Calculated properties

amorphous Al-doped SiO2 (19 cation % Al) by r2SCAN+rVV10 (remark: a learned potential made the glass) => mass per unit volume 2.299 g/cm3, Young's modulus E 73.9 GPa, ⟨CN_cation⟩ 4.00, average bond length 1.640 Å, formation energy per atom -2.99 eV per atom
amorphous Al27.1Si8La4.8O52.9N7.2 by r2SCAN+rVV10 (remark: a learned potential made the glass) => mass per unit volume 3.571 g/cm3, Young's modulus E 128 GPa, ⟨CN_cation⟩ 4.68, average bond length 1.922 Å, formation energy per atom -2.98 eV per atom
amorphous Ta-Al-O (cation ratio Ta:Al = 65:35) by r2SCAN+rVV10 (remark: a learned potential made the glass) => mass per unit volume 6.472 g/cm3, Young's modulus E 97.6 GPa, ⟨CN_cation⟩ 5.17, average bond length 1.903 Å, formation energy per atom -3.07 eV per atom
amorphous silicon-arsenic-tellurium-selenium (6 at.% Si, 5 at.% As, 10 at.% Te and 79 at.% Se) by r2SCAN+rVV10 (remark: a learned potential made the glass) => mass per unit volume 4.264 g/cm3, Young's modulus E 13.2 GPa, average atomic coordination 2.19, average bond length 2.400 Å, formation energy per atom -0.00695 eV per atom
amorphous Zr58Ba25Nb17 oxide by r2SCAN+rVV10 (remark: a learned potential made the glass) => mass per unit volume 5.204 g/cm3, Young's modulus E 85.0 GPa, ⟨CN_cation⟩ 6.50, average bond length 2.303 Å, formation energy per atom -3.46 eV per atom
amorphous Hf-Si-La-O (cation ratio Hf:Si:La = 50:41:9) by r2SCAN+rVV10 (remark: a learned potential made the glass) => mass per unit volume 6.116 g/cm3, Young's modulus E 93.0 GPa, ⟨CN_cation⟩ 5.31, average bond length 2.004 Å, formation energy per atom -3.40 eV per atom
amorphous Al-Si-Ba-Sr-O (cation ratio Al:Si:Ba:Sr = 67:16:12:5) by r2SCAN+rVV10 (remark: a learned potential made the glass) => mass per unit volume 3.399 g/cm3, Young's modulus E 96.7 GPa, ⟨CN_cation⟩ 4.81, average bond length 2.027 Å, formation energy per atom -3.22 eV per atom
amorphous Sb29Se30Te23S18 by r2SCAN+rVV10 (remark: a learned potential made the glass) => mass per unit volume 5.072 g/cm3, Young's modulus E 21.0 GPa, average bond length 2.637 Å, formation energy per atom -0.0926 eV per atom
iron-boron glass (72 at.% Fe and 28 at.% B) by r²SCAN (remark: a learned potential made the glass) => mass per unit volume 7.183 g/cm3, average atomic coordination 12.0, average bond length 2.421 Å, formation energy per atom -0.0142 eV per atom
amorphous In-Zn-W-O (cation ratio In:Zn:W = 61:24:15) by r2SCAN+rVV10 (remark: a learned potential made the glass) => mass per unit volume 6.823 g/cm3, Young's modulus E 95.9 GPa, ⟨CN_cation⟩ 5.36, average bond length 2.085 Å, formation energy per atom -1.85 eV per atom
amorphous B-doped SiO2 (17 cation % B) by r2SCAN+rVV10 (remark: a learned potential made the glass) => mass per unit volume 2.191 g/cm3, Young's modulus E 54.6 GPa, ⟨CN_cation⟩ 3.82, average bond length 1.585 Å, formation energy per atom -2.90 eV per atom
amorphous Zr-Mg-La-O (cation ratio Zr:Mg:La = 57:29:14) by r2SCAN+rVV10 (remark: a learned potential made the glass) => mass per unit volume 5.115 g/cm3, Young's modulus E 132 GPa, ⟨CN_cation⟩ 6.07, average bond length 2.167 Å, formation energy per atom -3.51 eV per atom
cobalt-iron-hafnium-boron glass (65 at.% Co, 14 at.% Fe, 10 at.% Hf and 11 at.% B) by r²SCAN (remark: a learned potential made the glass) => mass per unit volume 9.458 g/cm3, average atomic coordination 12.2, average bond length 2.531 Å, formation energy per atom -0.0268 eV per atom
amorphous germanium-antimony-selenium (12 at.% Ge, 15 at.% Sb and 73 at.% Se) by a learned potential => density (d) 4.531 g/cm3, atomic number density ρ0 32.24 atoms/nm³
amorphous Co79B21 by r²SCAN (remark: a learned potential made the glass) => mass per unit volume 8.355 g/cm3, average atomic coordination 12.2, average bond length 2.396 Å, formation energy per atom 0.0334 eV per atom
amorphous Zr77Al23 oxynitride with 19% N by r2SCAN+rVV10 (remark: a learned potential made the glass) => mass per unit volume 5.176 g/cm3, Young's modulus E 155 GPa, ⟨CN_cation⟩ 5.94, average bond length 2.095 Å, formation energy per atom -3.15 eV per atom
iron-zirconium-boron glass (63 at.% Fe, 20 at.% Zr and 17 at.% B) by r²SCAN (remark: a learned potential made the glass) => mass per unit volume 7.138 g/cm3, average atomic coordination 11.8, average bond length 2.611 Å, formation energy per atom -0.0303 eV per atom
amorphous Sn-Si-Ga-In-O (cation ratio Sn:Si:Ga:In = 64:16:10:10) by r2SCAN+rVV10 (remark: a learned potential made the glass) => mass per unit volume 5.692 g/cm3, Young's modulus E 108 GPa, ⟨CN_cation⟩ 5.41, average bond length 2.005 Å, formation energy per atom -1.93 eV per atom
amorphous Si-Zr-Ba-O (cation ratio Si:Zr:Ba = 59:34:7) by r2SCAN+rVV10 (remark: a learned potential made the glass) => mass per unit volume 3.461 g/cm3, Young's modulus E 70.4 GPa, ⟨CN_cation⟩ 4.87, average bond length 1.946 Å, formation energy per atom -3.20 eV per atom
amorphous Si-Ta-La-O (cation ratio Si:Ta:La = 59:30:11) by a learned potential => density (d) 4.176 g/cm3, atomic number density ρ0 65.07 atoms/nm³, ⟨CN_cation⟩ 4.73
amorphous Co37Fe30B28C5 by r²SCAN (remark: a learned potential made the glass) => mass per unit volume 7.538 g/cm3, average atomic coordination 11.6, average bond length 2.360 Å, formation energy per atom 0.0319 eV per atom
amorphous Hf13.1Al10.5Zr8.3Si4.4O56.7N7 by r2SCAN+rVV10 (remark: a learned potential made the glass) => mass per unit volume 6.211 g/cm3, Young's modulus E 145 GPa, ⟨CN_cation⟩ 5.48, average bond length 2.010 Å, formation energy per atom -3.23 eV per atom
amorphous Hf60Y24Al9Ta7 oxide by r2SCAN+rVV10 (remark: a learned potential made the glass) => mass per unit volume 8.043 g/cm3, Young's modulus E 127 GPa, ⟨CN_cation⟩ 6.30, average bond length 2.132 Å, formation energy per atom -3.68 eV per atom
amorphous Si31.6Mg5.6O50.9N11.9 by r2SCAN+rVV10 (remark: a learned potential made the glass) => mass per unit volume 2.541 g/cm3, Young's modulus E 91.1 GPa, ⟨CN_cation⟩ 4.08, average bond length 1.726 Å, formation energy per atom -2.54 eV per atom
amorphous (Hf0.5Ti0.25Te0.25)O2 by r2SCAN+rVV10 (remark: a learned potential made the glass) => mass per unit volume 7.001 g/cm3, Young's modulus E 108 GPa, ⟨CN_cation⟩ 5.53, average bond length 2.036 Å, formation energy per atom -2.96 eV per atom
amorphous Zn-Ge-Sn-O (cation ratio Zn:Ge:Sn = 63:20:17) by r2SCAN+rVV10 (remark: a learned potential made the glass) => mass per unit volume 5.548 g/cm3, Young's modulus E 89.3 GPa, ⟨CN_cation⟩ 4.56, average bond length 1.967 Å, formation energy per atom -1.66 eV per atom
amorphous B-Al-Zr-O (cation ratio B:Al:Zr = 62:23:15) by r2SCAN+rVV10 (remark: a learned potential made the glass) => mass per unit volume 2.870 g/cm3, Young's modulus E 68.8 GPa, ⟨CN_cation⟩ 3.93, average bond length 1.677 Å, formation energy per atom -2.85 eV per atom
amorphous Ge33Se47Te20 by r2SCAN+rVV10 (remark: a learned potential made the glass) => mass per unit volume 4.578 g/cm3, Young's modulus E 17.9 GPa, average atomic coordination 2.67, average bond length 2.461 Å, formation energy per atom -0.126 eV per atom
amorphous Ge37As28Sb5Se30 by r2SCAN+rVV10 (remark: a learned potential made the glass) => mass per unit volume 4.933 g/cm3, Young's modulus E 35.0 GPa, average atomic coordination 3.11, average bond length 2.485 Å, formation energy per atom -0.0180 eV per atom
amorphous Ti-Hf-Ba-O (cation ratio Ti:Hf:Ba = 74:19:7) by r2SCAN+rVV10 (remark: a learned potential made the glass) => mass per unit volume 5.228 g/cm3, Young's modulus E 116 GPa, ⟨CN_cation⟩ 6.09, average bond length 2.082 Å, formation energy per atom -3.40 eV per atom
cobalt-yttrium-silicon-boron glass (59 at.% Co, 21 at.% Y, 9 at.% Si and 11 at.% B) by r²SCAN (remark: a learned potential made the glass) => mass per unit volume 6.635 g/cm3, average atomic coordination 11.5, average bond length 2.679 Å, formation energy per atom -0.139 eV per atom
amorphous Ge45As22Se33 by r2SCAN+rVV10 (remark: a learned potential made the glass) => mass per unit volume 4.846 g/cm3, Young's modulus E 35.6 GPa, average atomic coordination 3.14, average bond length 2.474 Å, formation energy per atom -0.0362 eV per atom